Calculated properties

When (Ba, Zr) co-substituted perovskite CaTiO3 (6 Ba on Ca sites and 6 Zr on Ti sites per 8 formula units) (one quasi-random realization, no residual stress) is calculated with PBEsol (remark: not checked against measurements; the perovskite cell's tilts and polarity may come from its cation order), the relative energy ΔE referenced to 0.25 perovskite CaTiO3 and 0.75 perovskite BaZrO3 is 188.4 meV per formula unit.